First-principles data

When unstrained TiO2 (rutile, P42/mnm) is measured, the highest zone-centre phonon is 826 cm⁻¹ (Raman-active B2g mode). According to rigid-ion Morse (force field), rutile titanium dioxide (-1.5% equibiaxial strain in (100)) (remark: without LO-TO splitting) has a top optical phonon of 900 cm⁻¹.

At the PBE+D3(BJ) level, ordered Hg0.5Zn0.5Se (P3m1) (remark: doubtful) shows a shear modulus (Hill average) of 16.40 GPa, a Young's modulus (Hill average) of 44.63 GPa, an elastic constant C11 of 71.48 GPa, an elastic constant C12 of 44.21 GPa, an elastic constant C13 of 37.43 GPa and an elastic constant C33 of 101.0 GPa.

Experiment gives Si (diamond, Fd-3m) a highest zone-centre phonon of 521 cm⁻¹ (Raman scattering). At the r2SCAN level, R8 Si (R-3) (remark: without LO-TO splitting) shows a top optical phonon of 479 cm⁻¹.

According to SevenNet-0 (machine-learned potential), the strontium hafnium tantalum oxide Sr2HfTaO6 (P4/mmm) has an elastic constant C44 of 51.77 GPa, a Poisson's ratio (Hill average) of 0.308, a longitudinal speed of sound in a polycrystal of 5.837 km/s, a transverse speed of sound in a polycrystal of 3.072 km/s and an elastic Debye temperature of 425.9 K.